Calculated properties

With a mean-field microkinetic model on r2SCAN+rVV10//rev-vdW-DF2 (worse than guessing on published processes), we obtain for thermal ALD of MoSi2 on Mo/Si-terminated tetragonal MoSi2(110) from Mo(CO)6, then SiCl4, then H2 (doses: 10 Pa for 2 s then 100 Pa for 10 s then 100 Pa for 10 s, with 5 s purges) (remark: this model missed its lab check; growth from the precursor alone may be false; the model has no sink for the precursor's carbon, so any that stays limits growth; unlimited, CVD-like growth from an endless supply of gas, off the film's composition, with solid C favoured) a net growth per cycle (GPC) of Mo at 300 °C of 1.5 atoms/nm² and a net growth per cycle (GPC) of Si at 300 °C of 0.84 atoms/nm².
Calculations on the Mo(CO)6/NH3 thermal ALD process for Mo on Mo(111) (doses: 10 Pa for 2 s then 100 Pa for 10 s, with 5 s purges) with a mean-field microkinetic model on rev-vdW-DF2 (worse than guessing on published processes) (remark: this model missed its lab check; the model has no sink for the precursor's carbon, so any that stays limits growth; saturation is unsure, as dense layers rebuild the surface; no growth of Mo, with solid MoN favoured; that may be false, as this functional puts deposition too far uphill; the precursor alone deposits more if its residues can form a compound) yield a net growth per cycle (GPC) of Mo at 100 °C of 0.12 atoms/nm².